{"formula": "CdTe", "case": "Sb at the Cd position, substitution level 1/16", "measured": "undoped CdTe (sphalerite, F-43m): band gap 1.5 eV (at Γ)", "xc": "r²SCAN", "theoretical widest gap in the density of states around EF [eV]": 1.052, "theoretical highest occupied to lowest unoccupied eigenvalue gap [eV]": 0.000}